hexagonal ScOs2(10-10) (P63/mmc), 13.4 Å film by PET-OMat-S (machine-learned potential) → surface energy 2.31 J/m2
monoclinic ordered Zr0.5Ti0.5O2(001) (C2/m), 13.0 Å film by MACE-MPA-0+D3(BJ) (machine-learned potential) → surface energy 0.64 J/m2
wurtzite magnesium telluride(10-10) (P63mc), 4.0 Å film by PET-MAD-S 1.6 (machine-learned potential) → surface energy 0.28 J/m2
tetragonal BaPtSi3(100) (I4mm), 8.8 Å film by PET-OMAD-S (machine-learned potential) → surface energy 0.89 J/m2